Calculated properties

formula, space group, case, theory, computed band gap [eV], measured
F2O6Sb2Zr, P-3m1, -, TPSS, 2.55, -
HgMn4S2Te3, R3m, on the lattice of HgZn4S2Te3, r²SCAN, 0.00, -
MgS2Se4Zn5, Cm, -, HSE06, 2.74, -
Si2Sn, C2/m, on the lattice of GeSi2, HLE17, 0.66, -
AsB3N2, I-4m2, -2.4% uniaxial strain along [001], GLLB-SC, 1.63, -
Ga2InN4Y, P3m1, -, r²SCAN, 1.13, -
NaCl-type GaN, -, +1% uniaxial strain along [001], r2SCAN0, 2.86, unstrained GaN (P63mc): band gap 3.39 eV (bulk)
Ag2B2S2SeTe, C2, -, WC, 1.08, -
As4BaCa3P4, Cm, -, HSE06, 0.00, -
I5InNa4, Immm, -, B3PW91, 3.43, -
C2GeSZr4, P-6m2, -, HSEsol, 0.00, -
Ba2La2O5, C2/m, -, DD-r2SCANH, 5.04, -